4H-SiC, defect pair of Si-site vanadium and Si-site As, 4H polytype, charge +1, spin 1/2, on the hexagonal site of Si and the quasi-cubic site of Si, about Cs symmetry, nucleus: V with 4 C at 1.94 to 2.02 Å, part of the defect and with the most spin by r²SCAN on HSE06 geometries (remark: transition-metal guests' couplings missed their lab check; the orbital term is left out, and may be large) → ⁵¹V isotropic HFCC -14.7 MHz, b(⁵¹V) (A∥ = a + 2b) 74.2 MHz